First-principles data

formula & method & remark & rate per path of hopping in the second easiest direction (25 °C) [s⁻¹] & rate per path of hopping in the second easiest direction (100 °C) [s⁻¹] & rate per path of hopping in the second easiest direction (250 °C) [s⁻¹] & rate per path of hopping in the second easiest direction (400 °C) [s⁻¹] \\
\hline
a single S adatom on bare GaN(10-10) & transition-state theory on rev-vdW-DF2 with r²SCAN+rVV10's prefactor & the same calculation in r2SCAN+rVV10 missed its lab check on barriers; the program warned about an electronic state; assumes that the spin changes freely along the path & 2.2e-15 & 9.5e-10 & 0.0025 & 9.3 \\
Pt adatom on Rh(110) & transition-state theory on r²SCAN+rVV10 with PBEsol's prefactor & this method missed its lab check on barriers; the slab's magnetism may be an artefact & 1.7e-15 & 4.6e-10 & 0.00071 & 1.9 \\